Computed values

* cadmium dichloride (Pnnm), (001)-oriented surface, 9.7 Å slab: DFT (r2SCAN) average distance from each atom to its closest neighbor 2.552 Å, z_max − z_min of the slab's atomic positions 8.126 Å, smallest interatomic separation 2.482 Å
* hafnium titanium tin sulfide (Hf2TiSnS8) (P2/m), 2D sheet, 2 ML: PBE+D3(BJ) average distance from each atom to its closest neighbor 2.487 Å, out-of-plane distance between the outermost atoms 8.939 Å, mean interlayer spacing ⟨d⟩ 5.780 Å
* Cr3AlO4Cl4 (Amm2), 2D sheet, thickness 1 layer: rev-vdW-DF2 average distance from each atom to its closest neighbor 2.073 Å, out-of-plane distance between the outermost atoms 5.067 Å, a 3.813 Å, b-axis lattice constant 6.344 Å
* CoAuGe2 (Pmn21), (100) surface, 3.6 Å film: DFT (PBE) average distance from each atom to its closest neighbor 2.361 Å, z_max − z_min of the slab's atomic positions 2.688 Å, smallest interatomic separation 2.246 Å
* Sb4Se3Te3 (C2/m), (010) surface, 6.2 Å film: DFT (PBEsol) (remark: doubtful: the cell's symmetry or starting geometry may have kept it from a lower structure) average distance from each atom to its closest neighbor 2.692 Å, z_max − z_min of the slab's atomic positions 4.322 Å, smallest interatomic separation 2.494 Å
* InGaAsSb (P3m1), (11-20) surface, 6.6 Å film: DFT (PBE) average distance from each atom to its closest neighbor 2.600 Å, z_max − z_min of the slab's atomic positions 5.187 Å, smallest interatomic separation 2.489 Å
* pyrite palladium diselenide, (001)-oriented surface, 15.8 Å slab: DFT (PBEsol) average distance from each atom to its closest neighbor 2.465 Å, z_max − z_min of the slab's atomic positions 13.91 Å, smallest interatomic separation 2.405 Å
* L12 PtAu3, (111)-oriented surface, 7.0 Å slab: DFT (PBEsol) average distance from each atom to its closest neighbor 2.826 Å, z_max − z_min of the slab's atomic positions 4.733 Å, smallest interatomic separation 2.795 Å
* Mn3Ir (P63/mmc), (10-10) surface, 13.4 Å film: DFT (PBE) (remark: doubtful) average distance from each atom to its closest neighbor 2.422 Å, z_max − z_min of the slab's atomic positions 11.81 Å, smallest interatomic separation 2.343 Å
* rutile titanium(IV) oxide, (110)-oriented surface, 6.5 Å slab: DFT (r2SCAN) average distance from each atom to its closest neighbor 1.847 Å, z_max − z_min of the slab's atomic positions 5.966 Å, smallest interatomic separation 1.767 Å
* 2H-tantalum disulphide (P6_3/mmc), 2D sheet, 3 ML: PBE+D3(BJ) average distance from each atom to its closest neighbor 2.468 Å, out-of-plane distance between the outermost atoms 15.19 Å, mean interlayer spacing ⟨d⟩ 6.024 Å
* gallium aluminum antimonide (GaAl2Sb3) (P3m1), (11-20)-oriented surface, 4.4 Å slab: DFT (PBEsol) average distance from each atom to its closest neighbor 2.617 Å, z_max − z_min of the slab's atomic positions 2.778 Å, smallest interatomic separation 2.604 Å